Calculated properties

1. Sb2Se2Te (space group R3m, No. 160), two-dimensional structure, 2 layers: PBE+D3(BJ) average distance from each atom to its closest neighbor 2.903 angstrom, thickness excluding van der Waals radii 16.58 angstrom, mean interlayer d-spacing 9.622 angstrom
2. ScGa2Al3N6 (space group C2/m), (010) surface, 13.4 Å film: DFT (PBE) average distance from each atom to its closest neighbor 2.009 angstrom, film thickness measured between the outermost atomic centers 11.88 angstrom, minimum interatomic distance 1.950 angstrom
3. HfTe2 (space group P63mc), sheet, 1 layer: PBE+D3(BJ) average distance from each atom to its closest neighbor 2.879 angstrom, thickness excluding van der Waals radii 3.591 angstrom, a 3.898 angstrom
4. NiPdFeMn(100) (space group Ama2, No. 40), 8.6 Å film: DFT (PBE) average distance from each atom to its closest neighbor 2.481 angstrom, film thickness measured between the outermost atomic centers 6.825 angstrom, minimum interatomic distance 2.421 angstrom
5. Pb2PF (space group R-3m), (11-20) surface, 6.2 Å film: DFT (PBE) average distance from each atom to its closest neighbor 2.642 angstrom, film thickness measured between the outermost atomic centers 4.297 angstrom, minimum interatomic distance 2.480 angstrom
6. ordered Mg0.5Cd0.5Se(11-20) (space group R3m, No. 160), 8.5 Å film: DFT (PBEsol) average distance from each atom to its closest neighbor 2.546 angstrom, film thickness measured between the outermost atomic centers 6.908 angstrom, minimum interatomic distance 2.514 angstrom
7. LiNbO3-type magnesium metasilicate(11-20), 9.8 Å film: DFT (PBE) average distance from each atom to its closest neighbor 1.745 angstrom, film thickness measured between the outermost atomic centers 9.275 angstrom, minimum interatomic distance 1.607 angstrom
8. Ti2AlAs (space group Imm2), (100) surface, 3.4 Å film: DFT (PBE) average distance from each atom to its closest neighbor 2.581 angstrom, film thickness measured between the outermost atomic centers 2.091 angstrom, minimum interatomic distance 2.571 angstrom
9. manganese disulphide(001) (space group Pa-3, No. 205), 8.3 Å film: DFT (PBE) average distance from each atom to its closest neighbor 2.252 angstrom, film thickness measured between the outermost atomic centers 7.200 angstrom, minimum interatomic distance 2.220 angstrom
10. α-TiO (space group C2/m), (010) surface, 6.1 Å film: DFT-LDA average distance from each atom to its closest neighbor 1.980 angstrom, film thickness measured between the outermost atomic centers 4.570 angstrom, minimum interatomic distance 1.933 angstrom
11. CoMnB4(110) (space group Pmm2, No. 25), 9.4 Å film: DFT (PBEsol) average distance from each atom to its closest neighbor 1.824 angstrom, film thickness measured between the outermost atomic centers 7.717 angstrom, minimum interatomic distance 1.680 angstrom
12. ZrHfN(010) (space group Cmmm, No. 65), 7.7 Å film: DFT (PBE) average distance from each atom to its closest neighbor 2.221 angstrom, film thickness measured between the outermost atomic centers 6.620 angstrom, minimum interatomic distance 2.195 angstrom
13. ZrTiNbN3 (space group Imm2), (010) surface, 4.4 Å film: DFT (PBEsol) average distance from each atom to its closest neighbor 2.143 angstrom, film thickness measured between the outermost atomic centers 2.532 angstrom, minimum interatomic distance 2.133 angstrom
14. dhcp potassium metal(10-10), 8.2 Å film: DFT (PBE) average distance from each atom to its closest neighbor 4.614 angstrom, film thickness measured between the outermost atomic centers 6.319 angstrom, minimum interatomic distance 4.613 angstrom
15. 2-manganese tetraphosphide(010), 21.4 Å film: DFT (PBEsol) (remark: doubtful) average distance from each atom to its closest neighbor 2.195 angstrom, film thickness measured between the outermost atomic centers 19.73 angstrom, minimum interatomic distance 2.117 angstrom
16. ordered Hf0.5Zr0.5Se1.5Te0.5 (space group P21/m, No. 11), two-dimensional structure, 2 layers: PBE+D3(BJ) average distance from each atom to its closest neighbor 2.700 angstrom, thickness excluding van der Waals radii 9.940 angstrom, mean interlayer d-spacing 6.269 angstrom
17. CdSnSSe (space group R3m, No. 160), two-dimensional structure, 2 layers: rVV10 average distance from each atom to its closest neighbor 2.640 angstrom, thickness excluding van der Waals radii 12.97 angstrom, mean interlayer d-spacing 7.953 angstrom
18. Mg2Zn3Te5 (space group R3m), (010) surface, 8.7 Å film: DFT (PBEsol) average distance from each atom to its closest neighbor 2.629 angstrom, film thickness measured between the outermost atomic centers 7.411 angstrom, minimum interatomic distance 2.559 angstrom
19. Bi4Se3Te3 (space group P2/m), sheet, 1 layer: PBE+D3(BJ) average distance from each atom to its closest neighbor 2.955 angstrom, thickness excluding van der Waals radii 7.434 angstrom, a 4.232 angstrom, b lattice parameter 7.330 angstrom
20. chalcopyrite silver aluminum disulfide(110), 6.0 Å film: DFT (PBEsol) average distance from each atom to its closest neighbor 2.268 angstrom, film thickness measured between the outermost atomic centers 4.777 angstrom, minimum interatomic distance 2.163 angstrom
21. osbornite (titanium mononitride), (110) face, 7.5 Å film: DFT (PBE) average distance from each atom to its closest neighbor 2.026 angstrom, film thickness measured between the outermost atomic centers 5.932 angstrom, minimum interatomic distance 1.982 angstrom
22. vanadium digermanide(0001) (space group P6222, No. 180), 4.4 Å film: DFT (PBEsol) average distance from each atom to its closest neighbor 2.501 angstrom, film thickness measured between the outermost atomic centers 2.467 angstrom, minimum interatomic distance 2.501 angstrom
23. ordered GaP0.25As0.75(010) (space group Cm, No. 8), 4.0 Å film: DFT (PBE) average distance from each atom to its closest neighbor 2.380 angstrom, film thickness measured between the outermost atomic centers 2.648 angstrom, minimum interatomic distance 2.313 angstrom
24. hcp Co (space group P63/mmc), (0001) surface, 17.8 Å film: DFT (PBEsol) average distance from each atom to its closest neighbor 2.410 angstrom, film thickness measured between the outermost atomic centers 15.78 angstrom, minimum interatomic distance 2.389 angstrom
25. ZrHfCN(11-20) (space group R3m, No. 160), 8.1 Å film: DFT (PBEsol) average distance from each atom to its closest neighbor 2.184 angstrom, film thickness measured between the outermost atomic centers 6.457 angstrom, minimum interatomic distance 2.118 angstrom
26. WTaSi4, (010) thin film, about 8 Å thick ({001} on the underlying tetragonal axes), with Ge for the outermost Si: DFT (PBEsol) average distance from each atom to its closest neighbor 2.583 angstrom, thickness excluding van der Waals radii 6.690 angstrom, nearest-neighbor distance between a substituted site and the rest of the film 2.617 angstrom
27. lutetium orthoaluminate(11-20) (space group R3c, No. 161), 7.9 Å film: DFT (PBE) average distance from each atom to its closest neighbor 1.910 angstrom, film thickness measured between the outermost atomic centers 7.330 angstrom, minimum interatomic distance 1.803 angstrom
28. NbTiSi4(110) (space group F222, No. 22), 8.3 Å film: DFT (PBEsol) average distance from each atom to its closest neighbor 2.493 angstrom, film thickness measured between the outermost atomic centers 7.470 angstrom, minimum interatomic distance 2.432 angstrom
29. ordered W0.5Mo0.5Se1.5Te0.5 (space group C2/m, No. 12), two-dimensional structure, 2 layers: PBE+D3(BJ) average distance from each atom to its closest neighbor 2.564 angstrom, thickness excluding van der Waals radii 10.13 angstrom, mean interlayer d-spacing 6.420 angstrom
30. chalcopyrite copper gallium disulfide(110), 5.6 Å film: r2SCAN meta-GGA average distance from each atom to its closest neighbor 2.228 angstrom, film thickness measured between the outermost atomic centers 4.319 angstrom, minimum interatomic distance 2.178 angstrom
31. ordered Sn0.5Si0.5O2(100) (space group C2, No. 5), 5.0 Å film: DFT (PBE) average distance from each atom to its closest neighbor 1.743 angstrom, film thickness measured between the outermost atomic centers 4.605 angstrom, minimum interatomic distance 1.599 angstrom
32. Pt2CoFe(110) (space group Pmmm, No. 47), 6.6 Å film: DFT (PBE) average distance from each atom to its closest neighbor 2.602 angstrom, film thickness measured between the outermost atomic centers 4.402 angstrom, minimum interatomic distance 2.579 angstrom